First-principles data

compound & symmetry & system & functional & remark & ⁹¹Zr dipolar hyperfine term T (A∥ = a$_{iso}$ + 2T) [MHz] \\
\hline
monoclinic ZrO$_2$ & P2$_1$/c & Zr vacancy defect ($\mathrm{Vac_{Zr}}$), charge -3, spin 1/2, about C1 symmetry, nucleus: Zr with 7 O at 1.96 to 2.32 Å, 4.68 Å from the atom with the most spin & DD-PBE0 on HSE06 geometries & this charge is never the stable one; the isotropic part lacks core polarization & -0.34 \\